formula & case & theory & remark & energy of the reversed state relative to the start, with the dopants left in place [meV per formula unit] & spontaneous polarization (half the charge switched along c) [μC/cm²] \\
\hline
polar orthorhombic (Pca21) ZrO$_2$ with In on 6.25% of the cation sites and compensating vacancies on 1.56% of the O sites & +2% biaxially strained (001) film, disorder represented by a single Zr$_{30}$In$_2$O$_{63}$ SQS, concerted polarization flip, polar and spacer layers exchanging roles & LDA & not checked against measurements & 6.6 & 47.0 \\
polar Pca2₁ phase of HfO$_2$ doped with C on 1.56% of anion sites and compensated by vacancies on 1.56% of O sites & Hf$_{32}$CO$_{62}$ simulation cell under stress-free conditions, homogeneous 180° switching with the roles of the ferroelectric and spacer layers reversed & r²SCAN+rVV10 & not checked against measurements & 13.7 & 49.4 \\